DFT results

When the tetragonal LaOF(001)/tetragonal TiAl(110) interface is calculated with r²SCAN+rVV10 (remark: this method missed its lab check), the static permittivity of the film along the normal is 10.7.

We ran r²SCAN+rVV10 on the orthorhombic AlGaN2(010)/orthorhombic NiSi(011) interface (remark: this method missed its lab check) and found that its static permittivity of the film along the normal is 8.76.

When the monoclinic La2SiO5(010)/cubic Pt(111) interface, which rearranged is calculated with r²SCAN+rVV10 (remark: this method missed its lab check), the static permittivity of the film along the normal is 14.7.

When the cubic CaF2(111)/tetragonal TiAl(001) interface is calculated with r²SCAN+rVV10 (remark: this method missed its lab check), the static permittivity of the film along the normal is 6.93.

When the monoclinic La2SiO5(010)/cubic Mo(100) interface is calculated with r²SCAN+rVV10 (remark: this method missed its lab check), the static permittivity of the film along the normal is 14.7.

When the orthorhombic LaScO3(100)/cubic NiAl(110) interface is calculated with r²SCAN+rVV10 (remark: this method missed its lab check), the static permittivity of the film along the normal is 27.8.

We ran r²SCAN+rVV10 on the rhombohedral YOF(0001)/phosphorene interface (remark: this method missed its lab check) and found that its static permittivity of the film along the normal is 11.3.

We ran r²SCAN+rVV10 on the tetragonal LaOCl(001)/hexagonal WN(10-10) interface (remark: this method missed its lab check) and found that its static permittivity of the film along the normal is 10.5.